| Crystal | Case | Functional | r<sub>min</sub>(O–Te), charge state q = 0 [Å] | r<sub>min</sub>(O–Bi), charge state q = -2 [Å] |
|---|---|---|---|---|
| α-Bi<sub>2</sub>Te<sub>3</sub> | interstitial O atom (O<sub>i</sub>) | DD-RSH-CAM | 2.01 | 2.21 |